Relaxed structures from a DFT study of an ordered monolayer of the alcohol C8H18O (R-OH → RO* + H*, R = octyl, H* on a surface anion) on bare wurtzite ZnO(10-10)

They can include metastable forms, forms that only their symmetry keeps from distorting, and reference structures, such as a clean host or a free molecule. Many lattices were held, and may come from another functional. Learned potentials proposed many of the starting structures, and made any amorphous part.

A slab (24 C, 54 H, 35 O and 32 Zn atoms), relaxed in rev-vdW-DF2 with the first 32 atoms held:
145
Lattice="12.9026 0 0 0 5.1962 0 0 0 42" pbc="T T F"
O 1.611 1.972 1
O 4.837 1.972 1
O 8.062 1.972 1
O 11.288 1.972 1
Zn 1.607 0.163 1.344
Zn 4.833 0.163 1.344
Zn 8.059 0.163 1.344
Zn 11.284 0.163 1.344
Zn 3.224 2.578 1.815
Zn 6.45 2.578 1.815
Zn 9.675 2.578 1.815
Zn 12.901 2.578 1.815
O 3.22 4.541 1.964
O 6.446 4.541 1.964
O 9.671 4.541 1.964
O 12.897 4.541 1.964
O 0.003 1.941 3.765
O 3.228 1.941 3.765
O 6.454 1.941 3.765
O 9.68 1.941 3.765
Zn -0.001 5.179 3.878
Zn 3.225 5.179 3.878
Zn 6.45 5.179 3.878
Zn 9.676 5.179 3.878
Zn 1.616 2.556 4.675
Zn 4.841 2.556 4.675
Zn 8.067 2.556 4.675
Zn 11.293 2.556 4.675
O 1.612 4.53 4.758
O 4.838 4.53 4.758
O 8.064 4.53 4.758
O 11.289 4.53 4.758
O 1.645 1.938 6.586
O 4.841 1.947 6.609
O 8.03 1.937 6.581
O 11.285 1.94 6.589
Zn 1.634 5.152 6.655
Zn 4.846 5.157 6.656
Zn 8.055 5.152 6.656
Zn 11.289 5.15 6.655
Zn 0.026 2.538 7.525
Zn 9.64 2.54 7.528
Zn 3.234 2.535 7.618
Zn 6.448 2.535 7.623
O 0.014 4.526 7.589
O 3.236 4.531 7.626
O 6.453 4.531 7.629
O 9.67 4.527 7.6
O 0.01 1.915 9.422
O 9.62 1.914 9.419
O 3.209 1.941 9.519
O 6.469 1.944 9.519
Zn 3.281 5.147 9.508
Zn 6.436 5.149 9.511
Zn 9.735 5.136 9.507
Zn 12.86 5.129 9.489
Zn 11.259 2.66 10.087
O 11.302 4.505 10.448
Zn 4.838 2.598 10.485
O 1.622 4.477 10.453
O 4.853 4.527 10.511
O 8.073 4.478 10.478
Zn 1.583 2.498 10.553
Zn 8.073 2.497 10.608
H 1.553 5.165 11.268
H 8.209 5.16 11.286
H 4.943 0.384 11.552
O 1.434 1.231 12.012
O 8.492 1.229 12
O 5.01 1.312 12.051
H 12.366 0.7 12.497
H 12.343 3.181 12.579
C 0.343 1.226 12.932
H 3.257 3.135 13.036
H 3.358 0.673 13.15
C 4.279 1.263 13.297
H 7.071 3.144 13.25
C 8.059 1.237 13.351
C 12.836 2.619 13.4
H 7.13 0.637 13.452
H 0.848 3.187 13.657
H 0.655 0.635 13.819
C 3.919 2.652 13.781
C 7.803 2.631 13.909
H 8.737 3.226 13.868
H 4.832 3.272 13.857
H 8.835 0.734 13.969
H 4.921 0.754 14.042
H 10.986 2.011 14.359
H 10.957 4.503 14.484
C 11.913 2.558 14.62
H 2.305 1.954 15.04
H 2.187 4.484 14.986
C 3.212 2.582 15.136
C 11.56 3.923 15.21
C 7.258 2.575 15.339
H 6.215 4.468 15.264
H 6.356 1.934 15.355
H 12.41 1.952 15.404
H 12.49 4.503 15.363
C 2.827 3.943 15.71
H 3.736 4.563 15.832
H 3.865 2.057 15.861
C 6.909 3.934 15.942
H 7.993 2.064 15.991
H 7.816 4.565 15.999
H 9.887 3.238 16.405
H 9.85 0.557 16.499
C 10.82 3.817 16.544
H 1.06 0.532 16.946
H 1.192 3.213 16.923
C 2.101 3.833 17.05
H 11.436 3.223 17.248
C 10.494 5.166 17.183
H 5.186 0.499 17.269
H 11.425 0.558 17.295
H 5.367 3.186 17.262
C 6.269 3.823 17.327
C 1.715 5.182 17.654
H 2.621 0.611 17.768
H 2.742 3.282 17.766
C 5.894 5.171 17.941
H 6.791 0.62 17.994
H 6.961 3.29 18.009
H 8.887 4.439 18.431
H 8.822 1.79 18.509
C 9.808 5.04 18.545
H 12.874 1.781 18.913
H 0.105 4.434 18.886
C 1.008 5.061 19.005
C 9.467 1.193 19.175
H 10.46 4.464 19.228
H 4.167 1.737 19.286
H 4.379 4.401 19.279
C 5.272 5.052 19.333
H 10.377 1.786 19.364
C 0.623 1.218 19.601
H 1.664 4.517 19.71
H 1.516 1.837 19.788
C 4.889 1.208 19.933
H 5.771 1.86 20.039
H 5.983 4.536 20.005
H 8.939 1.073 20.135
H 0.086 1.105 20.556
H 4.428 1.098 20.927

A slab (24 C, 54 H, 35 O and 32 Zn atoms), relaxed in rev-vdW-DF2 with the first 32 atoms held:
145
Lattice="12.9026 0 0 0 5.1962 0 0 0 42" pbc="T T F"
O 1.611 1.972 1
O 4.837 1.972 1
O 8.062 1.972 1
O 11.288 1.972 1
Zn 1.607 0.163 1.344
Zn 4.833 0.163 1.344
Zn 8.059 0.163 1.344
Zn 11.284 0.163 1.344
Zn 3.224 2.578 1.815
Zn 6.45 2.578 1.815
Zn 9.675 2.578 1.815
Zn 12.901 2.578 1.815
O 3.22 4.541 1.964
O 6.446 4.541 1.964
O 9.671 4.541 1.964
O 12.897 4.541 1.964
O 0.003 1.941 3.765
O 3.228 1.941 3.765
O 6.454 1.941 3.765
O 9.68 1.941 3.765
Zn -0.001 5.179 3.878
Zn 3.225 5.179 3.878
Zn 6.45 5.179 3.878
Zn 9.676 5.179 3.878
Zn 1.616 2.556 4.675
Zn 4.841 2.556 4.675
Zn 8.067 2.556 4.675
Zn 11.293 2.556 4.675
O 1.612 4.53 4.758
O 4.838 4.53 4.758
O 8.064 4.53 4.758
O 11.289 4.53 4.758
O 1.556 1.928 6.563
O 4.902 1.935 6.563
O 8.074 1.952 6.627
O 11.3 1.952 6.623
Zn 4.857 5.158 6.646
Zn 1.575 5.146 6.651
Zn 8.075 5.16 6.653
Zn 11.294 5.159 6.666
Zn 3.223 2.536 7.412
O 3.231 4.509 7.524
Zn 6.456 2.536 7.619
Zn 9.696 2.542 7.625
O 6.46 4.532 7.636
O 9.675 4.541 7.639
O 12.885 4.529 7.645
Zn 0.009 2.531 7.66
O 3.255 1.858 9.218
Zn 3.091 5.116 9.403
O 9.697 1.958 9.541
Zn 6.519 5.153 9.497
Zn 9.645 5.159 9.519
O 0.097 1.937 9.569
O 6.416 1.948 9.557
Zn 0.09 5.132 9.556
Zn 4.72 2.396 10.426
Zn 1.812 2.562 10.442
O 4.83 4.467 10.405
Zn 8.078 2.611 10.509
O 1.644 4.484 10.471
O 8.062 4.545 10.539
O 11.287 4.49 10.484
Zn 11.359 2.498 10.579
H 4.721 4.731 11.343
H 11.29 5.156 11.3
H 7.909 0.405 11.579
O 3.337 2.244 11.844
O 7.768 1.328 12.073
O 11.285 1.259 12.076
H 3.124 0.217 12.383
C 3.262 1.223 12.839
H 0.21 0.655 12.891
H 0.411 3.105 12.888
H 5.384 0.965 13.234
C 12.209 1.248 13.156
H 9.325 3.231 13.189
H 9.368 0.76 13.276
C 8.41 1.298 13.371
H 2.348 1.403 13.435
C 12.629 2.639 13.629
H 11.731 3.285 13.672
C 4.458 1.244 13.78
H 5.168 3.298 13.785
C 8.661 2.697 13.897
H 7.709 3.261 13.939
H 11.731 0.718 14.01
H 7.744 0.742 14.06
H 4.294 0.456 14.54
C 4.654 2.598 14.472
H 3.663 3.051 14.668
H 1.598 4.381 14.769
H 1.241 1.88 14.988
C 0.397 2.594 15.005
H 10.231 2.027 15.22
H 10.336 4.546 15.172
C 9.314 2.642 15.282
C 0.899 3.945 15.511
H 6.379 1.953 15.62
H 0.05 4.652 15.58
H 12.581 2.179 15.739
H 6.346 4.453 15.739
C 5.429 2.496 15.786
C 9.668 4.007 15.872
H 8.643 2.107 15.982
H 8.754 4.625 15.958
C 5.721 3.85 16.428
H 4.85 1.87 16.493
H 4.774 4.413 16.539
H 2.702 0.5 16.75
H 2.47 3.179 16.791
C 1.587 3.843 16.873
H 11.398 0.594 17.133
H 11.249 3.27 17.15
C 10.346 3.903 17.239
H 1.128 0.655 17.534
C 2.012 5.19 17.455
H 0.903 3.341 17.586
H 7.432 0.467 17.677
H 7.333 3.158 17.705
C 10.737 0.056 17.841
C 6.41 3.764 17.791
H 9.676 3.369 17.941
H 9.836 0.689 17.952
H 5.835 0.553 18.42
C 6.753 5.135 18.374
H 5.757 3.217 18.5
H 3.753 1.777 18.738
H 3.575 4.427 18.741
C 2.682 5.074 18.826
H 12.476 1.857 19.11
H 12.352 4.515 19.076
C 11.443 5.134 19.194
C 3.075 1.231 19.416
H 1.997 4.552 19.52
H 2.189 1.868 19.572
H 8.307 4.453 19.747
C 11.814 1.294 19.79
C 7.389 5.064 19.76
H 10.792 4.584 19.898
H 10.916 1.911 19.958
H 7.658 0.869 20.135
H 3.586 1.121 20.385
H 6.698 4.608 20.488
H 12.335 1.188 20.754

A slab (24 C, 54 H, 35 O and 32 Zn atoms), relaxed in rev-vdW-DF2 with the first 32 atoms held:
145
Lattice="-6.4513 5.1962 0 -6.4513 -5.1962 0 0 0 42" pbc="T T F"
O -8.066 -3.225 1
O -4.84 -3.225 1
O -8.066 1.972 1
O -4.84 1.971 1
Zn -11.295 0.163 1.344
Zn -8.07 0.163 1.344
Zn -4.844 0.163 1.344
Zn -1.618 0.163 1.344
Zn -6.453 -2.618 1.815
Zn -9.678 2.578 1.815
Zn -6.453 2.578 1.815
Zn -3.227 2.578 1.815
O -9.682 -0.655 1.964
O -6.457 -0.655 1.964
O -3.231 -0.655 1.964
O -6.457 4.541 1.964
O -6.449 -3.255 3.765
O -9.674 1.941 3.765
O -6.449 1.941 3.765
O -3.223 1.941 3.765
Zn -9.678 -0.017 3.878
Zn -6.452 -0.017 3.878
Zn -3.227 -0.017 3.878
Zn -6.452 5.179 3.878
Zn -8.061 -2.64 4.675
Zn -4.836 -2.64 4.675
Zn -8.061 2.556 4.675
Zn -4.836 2.556 4.675
O -11.29 -0.666 4.758
O -8.065 -0.666 4.758
O -4.839 -0.666 4.758
O -1.613 -0.666 4.758
O -8.043 -3.258 6.581
O -4.831 -3.249 6.602
O -8.083 1.94 6.586
O -4.841 1.944 6.6
Zn -11.294 -0.036 6.653
Zn -8.068 -0.04 6.652
Zn -4.835 -0.045 6.659
Zn -1.61 -0.042 6.652
Zn -3.197 2.532 7.545
Zn -6.446 -2.643 7.587
O -9.68 -0.673 7.605
O -6.46 -0.653 7.608
O -3.215 -0.66 7.611
Zn -9.674 2.544 7.608
Zn -6.481 2.527 7.559
O -6.454 4.518 7.609
O -3.186 1.905 9.445
O -6.46 -3.259 9.467
Zn -6.398 -0.083 9.52
Zn -3.276 -0.094 9.52
Zn -9.699 -0.023 9.481
O -6.488 1.918 9.472
O -9.644 1.951 9.5
Zn -6.435 5.161 9.485
Zn -4.827 2.639 10.102
O -11.29 -0.692 10.442
Zn -4.838 -2.57 10.451
O -8.082 -0.727 10.454
O -4.84 -0.669 10.482
O -1.595 -0.718 10.502
Zn -8.037 -2.713 10.557
Zn -8.065 2.488 10.627
H -8.086 -0.033 11.277
H -1.621 -0.022 11.308
H -11.321 0.37 11.535
O -4.873 -3.881 11.958
O -8.042 1.19 12.068
O -1.724 1.268 12.066
H -3.704 0.61 12.293
H -6.028 0.78 12.523
H -3.41 2.318 12.749
C -2.97 1.294 12.776
C -6.99 1.032 13.025
C -5.048 -3.888 13.386
H -7.62 -0.99 13.398
H -5.505 4.403 13.503
H -6.082 -3.571 13.616
H -10.224 -0.4 13.558
H -6.837 1.979 13.584
H -4.336 -3.157 13.812
C -11.217 -0.083 13.925
H -2.98 -1.255 13.958
H -1.306 -0.674 13.992
C -7.363 -0.089 13.992
C -2.793 0.891 14.231
H -5.379 -0.819 14.483
C -2.299 -0.537 14.461
H -8.284 0.209 14.526
H -3.765 1.019 14.742
H -2.094 1.599 14.713
C -6.283 -0.458 15.01
H -7.056 -2.43 15.418
C -11.248 -0.154 15.451
H -5.055 2.898 15.54
H -9.824 -1.767 15.573
H -5.976 0.444 15.575
H -12.26 0.097 15.822
H -8.929 2.203 15.822
H -10.566 0.612 15.869
H -7.242 2.724 15.879
C -10.83 -1.53 15.965
C -6.773 -1.526 15.99
C -2.226 -0.849 15.958
C -8.243 2.926 16.306
H -3.216 -0.654 16.411
H -1.535 -0.131 16.442
H -7.703 -1.17 16.471
H -4.885 -2.388 16.606
C -5.774 -1.925 17.074
C -10.818 -1.65 17.487
H -6.818 -3.756 17.57
H -5.408 -1.019 17.597
H -4.648 1.405 17.581
H -2.956 1.905 17.55
H -8.503 0.535 17.675
H -6.812 1.029 17.768
C -8.219 2.667 17.815
H -10.133 -0.89 17.911
H -5.37 3.789 17.887
C -3.944 2.163 17.977
C -6.373 -2.89 18.099
C -7.815 1.239 18.181
H -9.216 2.888 18.238
H -7.523 3.381 18.298
H -7.216 -2.391 18.619
H -10.998 1.277 18.602
C -5.368 -3.401 19.13
H -2.665 0.24 19.545
C -3.883 2.05 19.5
H -4.905 -2.541 19.649
H -4.415 -0.055 19.67
C -7.82 0.966 19.684
H -6.442 5.169 19.666
H -9.556 -2.459 19.883
H -7.509 -0.067 19.909
H -4.838 2.405 19.931
C -3.603 0.625 19.977
H -8.825 1.116 20.113
C -5.991 -4.345 20.158
H -7.13 1.645 20.212
H -6.787 -3.841 20.729
H -11.694 0.481 20.877
H -3.516 0.569 21.074

A slab (16 C, 36 H, 26 O and 24 Zn atoms), relaxed in rev-vdW-DF2 with the first 24 atoms held:
102
Lattice="9.677 0 0 0 5.1962 0 0 0 42" pbc="T T F"
O 1.611 1.972 1
O 4.837 1.972 1
O 8.062 1.972 1
Zn 1.607 0.163 1.344
Zn 4.833 0.163 1.344
Zn 8.059 0.163 1.344
Zn 3.224 2.578 1.815
Zn 6.45 2.578 1.815
Zn 9.676 2.578 1.815
O 3.22 4.541 1.964
O 6.446 4.541 1.964
O 9.671 4.541 1.964
O 0.003 1.941 3.765
O 3.228 1.941 3.765
O 6.454 1.941 3.765
Zn -0.001 5.179 3.878
Zn 3.225 5.179 3.878
Zn 6.45 5.179 3.878
Zn 1.616 2.556 4.675
Zn 4.841 2.556 4.675
Zn 8.067 2.556 4.675
O 1.612 4.53 4.758
O 4.838 4.53 4.758
O 8.064 4.53 4.758
O 1.587 1.937 6.593
O 4.845 1.94 6.594
O 8.099 1.938 6.585
Zn 1.601 5.148 6.659
Zn 4.833 5.149 6.66
Zn 8.073 5.153 6.656
Zn 3.205 2.537 7.535
Zn 6.489 2.544 7.529
Zn 0 2.536 7.633
O 3.216 4.526 7.604
O 6.459 4.531 7.601
O 9.671 4.53 7.634
O 3.216 1.915 9.441
O 6.513 1.925 9.429
O 0.002 1.946 9.533
Zn 3.221 5.117 9.528
Zn 6.391 5.146 9.505
Zn 0.027 5.15 9.517
Zn 4.87 2.679 10.075
Zn 1.634 2.598 10.478
O 1.602 4.524 10.506
O 4.828 4.521 10.451
O 8.052 4.489 10.472
Zn 8.06 2.51 10.601
H 7.947 5.172 11.286
H 1.679 0.377 11.53
O 7.748 1.241 12.024
O 1.795 1.301 12.044
H 3.787 0.688 12.313
H 3.777 3.192 12.497
C 2.983 1.205 12.874
H 9.496 3.081 12.941
H 9.305 0.596 13.245
C 8.412 1.252 13.282
C 3.435 2.571 13.351
H 2.724 0.572 13.744
C 8.854 2.638 13.732
H 2.572 3.101 13.796
H 7.972 3.298 13.835
H 5.421 1.92 13.935
H 7.725 0.823 14.043
H 5.513 4.384 14.181
C 4.557 2.445 14.386
H 1.026 4.439 14.731
H 0.833 1.899 14.896
C 9.646 2.576 15.039
C 5.014 3.784 14.967
H 4.202 1.8 15.214
H 4.125 4.367 15.281
C 0.472 3.928 15.543
H 9.025 2.104 15.825
H 9.29 4.585 15.775
H 6.825 3.016 15.878
H 6.977 0.315 16.058
C 5.94 3.612 16.172
H 2.435 0.469 16.491
H 2.233 3.142 16.519
C 1.375 3.798 16.769
C 6.397 4.928 16.8
H 5.416 3.009 16.94
H 5.512 0.351 17.041
C 1.897 5.131 17.301
H 1.043 0.584 17.573
H 0.824 3.274 17.576
H 8.111 4.1 17.826
H 8.306 1.436 17.968
C 7.236 4.732 18.064
H 3.681 4.337 18.226
H 3.88 1.677 18.258
C 2.826 4.98 18.506
C 7.703 0.852 18.684
H 6.644 4.162 18.805
C 3.336 1.121 19.04
H 6.845 1.48 18.977
H 2.291 4.439 19.31
H 2.503 1.759 19.374
H 8.319 0.683 19.582
H 4.022 0.985 19.891

A slab (16 C, 36 H, 26 O and 24 Zn atoms), relaxed in rev-vdW-DF2 with the first 24 atoms held:
102
Lattice="-6.4513 5.1962 0 -3.2257 -5.1962 0 0 0 42" pbc="T T F"
O -4.84 -3.225 1
O -8.066 1.972 1
O -4.84 1.972 1
Zn -8.07 0.163 1.344
Zn -4.844 0.163 1.344
Zn -1.618 0.163 1.344
Zn -3.227 -2.618 1.815
Zn -6.453 2.578 1.815
Zn -3.227 2.578 1.815
O -6.457 -0.655 1.964
O -3.231 -0.655 1.964
O -6.457 4.541 1.964
O -3.223 -3.256 3.765
O -6.449 1.941 3.765
O -3.223 1.941 3.765
Zn -6.452 -0.017 3.878
Zn -3.227 -0.017 3.878
Zn -6.452 5.179 3.878
Zn -4.836 -2.64 4.675
Zn -8.061 2.556 4.675
Zn -4.836 2.556 4.675
O -8.065 -0.666 4.758
O -4.839 -0.666 4.758
O -1.613 -0.666 4.758
O -4.823 -3.229 6.641
Zn -8.052 -0.018 6.644
Zn -1.621 -0.014 6.647
O -4.818 1.91 6.567
O -8.106 1.956 6.572
Zn -4.84 -0.077 6.667
Zn -6.449 2.576 7.449
O -6.473 -0.715 7.578
O -3.205 -0.65 7.636
Zn -3.245 2.496 7.629
O -6.447 4.567 7.616
Zn -3.208 -2.64 7.656
O -6.513 1.88 9.249
Zn -3.234 -5.171 9.461
Zn -6.378 -0.083 9.456
O -3.306 1.907 9.549
O -3.14 -3.214 9.601
Zn -3.298 -0.1 9.555
O -8.073 -0.763 10.427
Zn -4.984 2.323 10.447
O -4.874 -0.717 10.452
O -1.586 -0.646 10.501
Zn -7.909 2.535 10.506
Zn -4.901 -2.626 10.571
H -8.011 -0.438 11.35
H -1.59 0.014 11.324
O -6.424 2.017 11.797
O -1.672 1.338 12.085
H -2.908 -3.573 12.697
H -4.21 -1.384 12.843
C -3.96 -3.521 13.091
C -6.215 1.998 13.208
H -4.484 3.282 13.231
H -6.053 4.135 13.338
H -5.626 1.094 13.469
C -4.187 -2.123 13.67
H -7.192 1.908 13.719
C -5.493 3.248 13.696
H -4.015 -4.271 13.909
H -5.191 -2.099 14.138
H -2.127 -1.73 14.188
H -3.315 0.425 14.52
C -3.116 -1.723 14.686
C -5.354 3.313 15.217
H -6.86 -0.565 15.284
C -3.326 -0.345 15.318
H -8.417 0.271 15.273
H -3.061 -2.486 15.489
H -4.798 2.429 15.579
C -7.888 -0.606 15.695
H -6.359 3.249 15.676
H -4.33 -0.298 15.785
H -1.26 -0.067 15.886
H -5.676 -3.061 16.272
C -2.258 -0.021 16.365
C -2.418 1.34 17.042
H -2.257 -0.813 17.141
C -7.842 -0.477 17.217
H -7.646 1.679 17.21
H -6.111 0.821 17.351
H -3.554 -3.592 17.498
H -7.321 -1.352 17.646
H -8.874 -0.516 17.613
H -3.394 1.38 17.566
C -7.164 0.807 17.695
C -4.52 -3.553 18.034
H -4.698 -1.376 17.993
C -4.661 -2.199 18.728
H -1.253 0.839 18.793
C -7.205 0.992 19.212
H -7.032 3.166 19.215
H -5.587 -2.152 19.324
H -3.817 -2.002 19.409
H -5.48 2.319 19.37
H -8.259 0.973 19.549
H -6.714 0.129 19.698
C -6.541 2.289 19.67
H -6.585 2.408 20.763

A slab (16 C, 36 H, 26 O and 24 Zn atoms), relaxed in rev-vdW-DF2 with the first 24 atoms held:
102
Lattice="9.677 0 0 0 5.1962 0 0 0 42" pbc="T T F"
O 1.611 1.972 1
O 4.837 1.972 1
O 8.062 1.972 1
Zn 1.607 0.163 1.344
Zn 4.833 0.163 1.344
Zn 8.059 0.163 1.344
Zn 3.224 2.578 1.815
Zn 6.45 2.578 1.815
Zn 9.676 2.578 1.815
O 3.22 4.541 1.964
O 6.446 4.541 1.964
O 9.671 4.541 1.964
O 0.003 1.941 3.765
O 3.228 1.941 3.765
O 6.454 1.941 3.765
Zn -0.001 5.179 3.878
Zn 3.225 5.179 3.878
Zn 6.45 5.179 3.878
Zn 1.616 2.556 4.675
Zn 4.841 2.556 4.675
Zn 8.067 2.556 4.675
O 1.612 4.53 4.758
O 4.838 4.53 4.758
O 8.064 4.53 4.758
O 1.551 1.94 6.567
O 4.901 1.927 6.572
O 8.053 1.953 6.639
Zn 1.602 5.163 6.647
Zn 4.88 5.142 6.658
Zn 8.045 5.16 6.662
Zn 3.231 2.532 7.423
O 3.224 4.506 7.534
Zn 9.668 2.547 7.622
O 9.675 4.544 7.639
Zn 6.443 2.526 7.684
O 6.47 4.527 7.67
O 3.186 1.847 9.229
Zn 3.369 5.105 9.421
Zn 9.64 0.002 9.476
O 6.386 1.925 9.604
O 0.023 1.983 9.567
Zn 6.359 5.117 9.594
Zn 1.724 2.446 10.429
O 1.623 4.522 10.425
Zn 4.634 2.513 10.452
O 4.806 4.438 10.488
O 8.082 4.506 10.515
Zn 8.026 2.516 10.616
H 1.751 4.893 11.324
H 8.128 5.193 11.333
O 3.085 2.072 11.822
O 8.256 1.261 12.08
H 6.312 3.108 12.912
H 1.038 3.382 13.045
H 3.533 3.75 12.978
H 6.565 0.66 13.147
C 3.102 2.73 13.088
C 7.465 1.304 13.263
C 7.023 2.707 13.666
C 1.725 2.841 13.732
H 7.903 3.378 13.659
H 3.775 2.163 13.764
H 1.287 1.833 13.869
H 8.063 0.871 14.094
H 5.081 4.43 14.778
H 2.378 4.526 14.911
H 9.537 4.521 14.948
H 5.554 1.963 15.068
C 6.371 2.709 15.051
C 1.805 3.589 15.065
C 5.826 4.06 15.511
H 6.643 4.804 15.519
C 0.455 3.947 15.685
H 7.114 2.354 15.793
H 2.394 2.989 15.785
H 9.554 3.025 15.898
H 1.239 0.463 16.738
H 3.871 0.498 16.7
H 8.396 0.618 16.806
H 4.384 3.232 16.895
C 5.191 3.989 16.9
C 0.608 4.774 16.962
C 4.639 0.123 17.407
H 5.446 0.878 17.41
C 8.966 0.052 17.569
H 5.946 3.617 17.621
H 1.169 4.187 17.715
H 8.34 4.373 17.832
H 0.105 1.806 18.53
H 2.75 1.783 18.653
H 7.264 2.007 18.677
C 4.032 0.026 18.808
C 9.158 0.933 18.805
H 3.214 4.479 18.801
C 3.512 1.362 19.332
C 7.84 1.416 19.408
H 4.326 2.1 19.414
H 4.795 4.823 19.504
H 0.059 0.374 19.564
H 7.208 0.565 19.715
H 3.049 1.259 20.327
H 8.005 2.049 20.294

A slab (8 C, 18 H, 17 O and 16 Zn atoms), relaxed in rev-vdW-DF2 with the first 16 atoms held:
59
Lattice="6.4513 0 0 0 5.1962 0 0 0 42" pbc="T T F"
O 1.611 1.972 1
O 4.837 1.972 1
Zn 1.607 0.163 1.344
Zn 4.833 0.163 1.344
Zn 3.224 2.578 1.815
Zn 6.45 2.578 1.815
O 3.22 4.541 1.964
O 6.446 4.541 1.964
O 0.003 1.941 3.765
O 3.228 1.941 3.765
Zn 3.225 5.179 3.878
Zn 6.45 5.179 3.878
Zn 1.616 2.556 4.675
Zn 4.841 2.556 4.675
O 1.612 4.53 4.758
O 4.838 4.53 4.758
O 1.61 1.946 6.606
O 4.845 1.935 6.58
Zn 1.616 5.154 6.661
Zn 4.847 5.15 6.654
Zn 3.249 2.544 7.557
Zn 6.431 2.546 7.571
O 0 4.533 7.617
O 3.238 4.532 7.605
O 3.27 1.929 9.459
O 6.406 1.931 9.486
Zn 0.05 5.144 9.529
Zn 3.215 5.142 9.511
Zn 1.617 2.678 10.109
O 1.633 4.529 10.44
O 4.858 4.487 10.484
Zn 4.844 2.516 10.627
H 4.856 0.008 11.309
O 4.78 1.211 12.062
H 2.787 0.585 12.288
H 2.872 3.13 12.314
C 3.573 1.146 12.84
C 3.037 2.515 13.227
H 0.962 1.896 13.424
H 0.912 4.382 13.529
H 3.79 0.564 13.757
H 3.804 3.057 13.812
C 1.73 2.433 14.017
C 1.188 3.801 14.431
H 5.661 0.468 14.924
H 1.894 1.818 14.922
H 5.64 3.12 14.866
H 1.991 4.376 14.932
C 6.439 3.697 15.369
C 5.889 5.05 15.816
H 3.866 4.368 16.144
H 3.838 1.718 16.244
H 0.272 3.103 16.26
H 0.225 0.406 16.367
C 4.642 4.935 16.693
C 4.08 1.094 17.121
H 4.877 4.329 17.587
H 3.161 0.984 17.719
H 4.812 1.653 17.727

A slab (8 C, 18 H, 17 O and 16 Zn atoms), relaxed in rev-vdW-DF2 with the first 16 atoms held:
59
Lattice="6.4513 0 0 0 5.1962 0 0 0 42" pbc="T T F"
O 1.611 1.972 1
O 4.837 1.972 1
Zn 1.607 0.163 1.344
Zn 4.833 0.163 1.344
Zn 3.224 2.578 1.815
Zn 6.45 2.578 1.815
O 3.22 4.541 1.964
O 6.446 4.541 1.964
O 0.003 1.941 3.765
O 3.228 1.941 3.765
Zn 3.225 5.179 3.878
Zn 6.45 5.179 3.878
Zn 1.616 2.556 4.675
Zn 4.841 2.556 4.675
O 1.612 4.53 4.758
O 4.838 4.53 4.758
O 1.605 1.944 6.603
O 4.846 1.935 6.581
Zn 4.845 5.149 6.657
Zn 1.61 5.153 6.659
Zn 3.242 2.543 7.551
Zn 6.432 2.541 7.579
O 3.231 4.531 7.606
O 6.45 4.531 7.625
O 3.259 1.929 9.448
O 6.412 1.926 9.494
Zn 0.06 5.137 9.535
Zn 3.187 5.144 9.509
Zn 1.618 2.675 10.161
O 1.63 4.532 10.481
O 4.842 4.47 10.462
Zn 4.827 2.505 10.597
H 4.829 5.16 11.282
O 4.801 1.2 12.024
H 2.02 1.548 12.166
H 2.913 3.044 12.652
C 2.643 2.014 12.966
C 3.915 1.188 13.136
H 3.631 0.137 13.349
H 6.369 2.68 13.455
H 0.968 4.028 13.922
H 4.449 1.559 14.034
C 0.634 3.017 14.228
C 1.833 2.072 14.261
H 1.487 1.053 14.52
H 4.458 3.759 14.897
H 2.508 2.382 15.082
H 5.566 5.066 15.318
C 6.396 3.093 15.592
C 5.221 4.065 15.64
H 6.051 2.081 15.885
H 2.594 4.792 16.331
H 0.689 3.387 16.358
H 3.674 0.943 16.741
C 4.57 4.171 17.019
C 3.373 5.121 17.038
H 4.252 3.165 17.351
H 5.327 4.507 17.751
H 2.915 5.185 18.038

A slab (8 C, 18 H, 17 O and 16 Zn atoms), relaxed in rev-vdW-DF2 with the first 16 atoms held:
59
Lattice="-3.2257 5.1962 0 -3.2257 -5.1962 0 0 0 42" pbc="T T F"
O -4.84 1.972 1
O -1.615 1.972 1
Zn -4.844 0.163 1.344
Zn -1.618 0.163 1.344
Zn -3.227 -2.618 1.815
Zn -3.227 2.578 1.815
O -3.231 -0.655 1.964
O -3.231 4.541 1.964
O -3.223 -3.255 3.765
O -3.223 1.941 3.765
Zn -3.227 -0.017 3.878
Zn -3.227 5.179 3.878
Zn -4.836 2.556 4.675
Zn -1.61 2.556 4.675
O -4.839 -0.666 4.758
O -1.613 -0.666 4.758
O -4.83 1.927 6.58
O -1.605 1.949 6.6
Zn -4.837 -0.059 6.666
Zn -1.612 -0.037 6.661
Zn -3.238 2.552 7.549
Zn -3.196 -2.652 7.553
O -3.223 -0.666 7.617
O -3.228 4.538 7.62
O -3.192 -3.27 9.471
Zn -3.182 -0.057 9.539
O -3.23 1.935 9.46
Zn -0.059 -0.067 9.552
Zn -4.821 -2.492 10.101
Zn -1.605 -2.562 10.471
O -1.625 -0.664 10.503
O -4.843 -0.636 10.463
H -4.873 0.414 11.53
O -4.803 1.324 12.05
H -2.825 0.695 12.341
H -2.943 3.237 12.396
C -3.618 1.241 12.889
C -3.151 2.625 13.299
H -1.866 -1.68 13.677
H -0.261 0.207 13.774
H -3.889 0.647 13.782
H -2.18 2.51 13.817
C -4.127 3.378 14.203
C -0.36 -0.46 14.652
H -5.786 -0.593 15.052
H -4.344 2.753 15.091
H -3.742 -2.981 15.306
H -2.255 0.336 15.332
C -1.225 0.209 15.72
C -3.917 -3.632 16.186
H -1.317 -0.466 16.593
H -2.924 -3.771 16.657
H -2.612 2.418 16.683
H -4.139 -0.891 16.77
C -1.625 2.28 17.164
C -4.313 -1.563 17.627
H -1.804 1.629 18.04
H -3.35 -1.677 18.153
H -5.012 -1.058 18.312
